Simulation summary

compound	space group	functional	remark	formation energy [eV/atom]
NaBiS₂ (sodium bismuth sulfide)	Fdd2, orthorhombic	PBE+D3(BJ)	doubtful: it includes the strain energy of another functional's geometry	-0.9
Ni₆GeSi₅	Pm, monoclinic	LDA	doubtful: it includes the strain energy of another functional's geometry	-0.5
chalcopyrite LiGaTe2	I-42d	LDA	-	-0.6
Tl₃Ga₃Se₅Te	Cm, monoclinic	PBE+D4	-	-0.3